When an O vacancy with added H and OH near the interface of SiO2 on the polar faces of 4H-SiC (0.9 Å into the amorphous SiO2 from interface 1, the Si face, (0001), of 4H-SiC against SiO2) is calculated with HSE06 (remark: one site in one model; one charge is only metastable; a lower structure may be missing; this method missed its lab check), the ε(0/-1) − E_VBM, 4H-SiC is 3.62 eV, the ε(0/-2) − E_VBM, 4H-SiC is 3.59 eV and the ε(-1/-2) − E_VBM, 4H-SiC is 3.55 eV.
When an interstitial O defect in the near-interface region of an Al2O3/4H-SiC(0001) stack (0.4 Å into the amorphous Al2O3 from interface 2, the C face, (000-1), of 4H-SiC against Al2O3, bonded to 3 Si at charge +2, bonded to 2 Al + 1 C at charge -2) is calculated with HSE06 (remark: one site in one model; a metastable level; includes a wider rearrangement of the stack; the defect moves or rebonds away from this site; this method missed its lab check), the ε(0/-2) − E_VBM, 4H-SiC is 0.73 eV, the 0/-2 transition level below the CBM of 4H-SiC is 2.41 eV, the (0/-2) charge transition level above the VBM of amorphous Al2O3 is 3.14 eV and the E_CBM(a-Al2O3) − ε(0/-2) is 2.30 eV.